Simulation summary

## rhombohedral germanium monotelluride (GeTe) [R3̄m], dilute solid solution of antimony
r²SCAN results
enthalpy of solution of Sb substituting for Te: 0.23 eV
E_sol(Sb_Te) at the solubility limit: 0.41 eV
volume change per Sb atom substituting for Te: -12.2 Å^3